First-principles data

compound & space group & case & method & volume per atom [Å³ per atom] \\
\hline
rhombohedral Cl3Si & No. 148 & under 0.5 GPa pressure & r2SCAN+D3(BJ) & 26.9 \\
tetragonal Au2Si2U & No. 139 & - & SevenNet-l3i5 (machine-learned potential) & 18.6 \\
monoclinic Hf3S8Zr & No. 10 & - & HSE06+D3 & 23.3 \\
tetragonal Mo2Ru & No. 139 & - & PBEsol & 14.8 \\
Nb2WSi3C6 & P3m1 & +1% uniaxial strain along [1-100] & r2SCAN & 12.1 \\
tetragonal CoPtSi2Sr2 & No. 115 & (001) in-plane biaxial strain of +1.6% & r2SCAN & 24.1 \\
trigonal Br4I2Sn3 & No. 164 & (0001) in-plane biaxial strain of +2% & r2SCAN+rVV10 & 36.7 \\
Cu2ZnHfS4 & P-42m & - & PBEsol & 19.2 \\